Simulation summary

## Si6C5Ge (space group No. 21)
HSE06 results
calculated largest spacing between adjacent energy levels near the Fermi level: 0.851 eV
calculated occupied-unoccupied gap: 0.851 eV

## strontium oxychloride (Sr4OCl6) (space group No. 186), Ba_Sr center (10-fold site), sublattice concentration 1/16
r2SCAN results
calculated largest spacing between adjacent energy levels near the Fermi level: 5.236 eV
calculated occupied-unoccupied gap: 5.236 eV

## magnesium pyrosulfate (MgS2O7) (space group No. 2)
LDA results
calculated largest spacing between adjacent energy levels near the Fermi level: 5.772 eV
calculated occupied-unoccupied gap: 5.772 eV

## Pb8SSe6Te (space group No. 65), P_Se center (site 2 of 2), sublattice concentration 1/12
r2SCAN results
calculated largest spacing between adjacent energy levels near the Fermi level: 0.467 eV
calculated occupied-unoccupied gap: 0.000 eV